DFT results

Q: What does HSE06 give for the (Ta_Hf + Sr_Hf) complex in ordered Hf0.5Zr0.5O2 (Pc) (an ordered alloy) (remark: another spin is within 0.1 eV)?
A: The defect magnetic moment μ in the q = -3 state is 0 μB.

Task: estimate the HSE06 result for the (001) facet of C8H12MgN2O8 (P21/c) (terminated by a half layer of O over H, 2 H, O, C, CHO, CH2N, MgC2O2, CH2N, CHO, C, O, 2 H, H, 2 O and H, from the bulk band edges).
Answer: electron affinity 2.1 eV

Q: What does r2SCAN give for the (110) facet of PtYbSb (F-43m) (terminated by PtYbSb over PtYbSb)?
A: The local magnetic moment of the topmost Yb atoms is 0.29 μB.

Task: estimate the r2SCAN result for a dilute Si dopant in In2AuCa (Cmcm) (remark: it replaces In; with a chemical potential of -0.26 eV for the replaced atom).
Answer: E_sol relative to the pure solute element 0.57 eV

Task: estimate the r²SCAN with HSE06 band edges result for Ta vacancy in monoclinic LaTaO4 (P21/c) (in the growth that favours it most).
Answer: E_form at the VBM (q = -5) 16.62 eV

Task: estimate the r2SCAN result for the Al–Ti exchange defect in Al3Ti (I4/mmm) (charge: 0).
Answer: close anti-site pair energy 2.08 eV

Q: What does r2SCAN give for the (0001) facet of hexagonal RhB (terminated by a half layer of Rh over B)?
A: The half the trace of the surface stress tensor (tensile positive) is 3.4 N/m.

Q: What does r²SCAN with HSE06 band edges give for the F_Se defect in cubic RuSe2?
A: The no. of unpaired e⁻ (charge +1) is 0.00 and the no. of unpaired e⁻ (charge 0) is 1.

Q: What does r²SCAN with HSE06 band edges give for the O_i defect in Zn4O9As2 (P21/c)?
A: The (+/0) thermodynamic transition level above the valence band edge is 1.18 eV, the (+/0) thermodynamic transition level below the conduction band edge is 2.63 eV, the (-/2-) thermodynamic transition level above the valence band edge is 2.38 eV and the (-/2-) thermodynamic transition level below the conduction band edge is 1.43 eV.

Task: estimate the r2SCAN result for the (100) surface of Ba3Si4 (P42/mnm) (ending in Si over 3 Si, Ba and 4 Ba, from the bulk band edges).
Answer: electron affinity 3.7 eV

Q: What does r²SCAN+rVV10 with HSE06 band edges give for Ag vacancy in AgCuCdSnSe4 (I-4)?
A: The (0/-) thermodynamic transition level above the valence band edge is 0.03 eV and the (0/-) thermodynamic transition level below the conduction band edge is 0.58 eV.

Task: estimate the DD-RSH-CAM result for the H_i defect in Mo2ZrO8 (C2/m) (remark: further charges may be stable).
Answer: (+/0) thermodynamic transition level above the valence band edge 4.31 eV, (+/0) thermodynamic transition level below the conduction band edge 1.60 eV, (0/-) thermodynamic transition level above the valence band edge 4.93 eV and (0/-) thermodynamic transition level below the conduction band edge 0.98 eV

Task: estimate the HSE06 result for the Tb_Ba defect in Al2BaGe2O8 feldspar (remark: 4f levels left out).
Answer: (+/-) thermodynamic transition level above the valence band edge 4.58 eV and (+/-) thermodynamic transition level below the conduction band edge 1.35 eV

Task: estimate the r2SCAN result for the (10-11) facet of Cu2Mg2Ca3As4 (P-3m1) (terminated by As over Ca, from the bulk band edges).
Answer: ionization energy 3.6 eV

Task: estimate the r²SCAN+rVV10 with HSE06 band edges result for Mg on Y's site in Y2MgSe4 (Fd-3m) (remark: further charges may be stable).
Answer: spectral width of the emission at T = 300 K (e⁻ capture, initial q = 0) 0.43 eV

Task: estimate the r²SCAN with HSE06 band edges result for N on O's site in orthorhombic CaZrO3 (Pnma) (site 8d at 0.2 0.56 0.7).
Answer: (3+/2+) thermodynamic transition level above the valence band edge 1.56 eV, (3+/2+) thermodynamic transition level below the conduction band edge 4.08 eV, (0/-) thermodynamic transition level above the valence band edge 2.20 eV and (0/-) thermodynamic transition level below the conduction band edge 3.44 eV

Q: What does r²SCAN with HSE06 band edges give for the S_N defect in Hf2ON2 (I4/mmm)?
A: The (0/-) thermodynamic transition level above the valence band edge is 2.44 eV and the (0/-) thermodynamic transition level below the conduction band edge is 0.58 eV.

Task: estimate the r2SCAN result for diffusion of zinc-site scandium via zinc vacancies in ZnS (F-43m) (zinc-blende, 1- charge state).
Answer: barrier to long-range migration in three dimensions 1.41 eV and energy of the highest-lying transition state in which the impurity atom moves 0.46 eV

Q: What does r2SCAN give for the (V_In + Sn_In) complex in CuAu-type In0.5Ga0.5As (an ordered alloy) (remark: Sn_In–v_In can rearrange into a lower defect; v_In can rearrange into a lower defect)?
A: The binding energy of the complex for Sn_In[+] + V_In[2-] ⇌ (Sn_In–V_In)[-] (positive means attraction) is 0.61 eV.

Task: estimate the HSE06 result for the Cl_O defect in ZrO2 (P42/nmc) (remark: further charges may be stable).
Answer: ZPL energy for hole capture by the 0 charge state 5.35 eV, E_rel (h⁺ capture at q = 0) 1.05 eV, average phonon energy for hole capture in charge state 0 62 meV, S (Huang–Rhys, lower bound) for h⁺ capture at q = 0 16.9, classical barrier for nonradiative hole capture in charge state 0 4.43 eV and PL band maximum ħω_max for radiative capture of a VBM hole in charge state 0 4.31 eV

Task: estimate the r²SCAN+rVV10 with HSE06 band edges result for the Br_Te defect in InGeTe3 (R-3) (in the growth that favours it most).
Answer: E_form at the VBM (q = +1) -0.21 eV and E_form at the VBM (q = -1) 1.80 eV

Q: What does r²SCAN with HSE06 band edges give for interstitial N in orthorhombic BeSiN2 (Pna21)?
A: The (2+/+) thermodynamic transition level above the valence band edge is 0.84 eV, the (2+/+) thermodynamic transition level below the conduction band edge is 5.66 eV, the (+/0) thermodynamic transition level above the valence band edge is 2.39 eV, the (+/0) thermodynamic transition level below the conduction band edge is 4.11 eV, the (0/-) thermodynamic transition level above the valence band edge is 3.50 eV and the (0/-) thermodynamic transition level below the conduction band edge is 3.00 eV.

Task: estimate the HSE06 result for the (F_i + C_O) complex in alpha-quartz SiO2 (remark: C_O–F_i(+3) can rearrange into a lower defect; C_O–F_i(+3) may not be converged; C_O–F_i can rearrange into a lower defect; the host may rearrange around C_O–F_i(+3)).
Answer: (3+/+) thermodynamic transition level above the valence band edge 1.13 eV and (3+/+) thermodynamic transition level below the conduction band edge 6.65 eV

Task: estimate the r²SCAN+rVV10 result for the (201) facet of SrGe2F6 (C2/m) (terminated by F over GeF2).
Answer: calculated E_gap at the surface 4.19 eV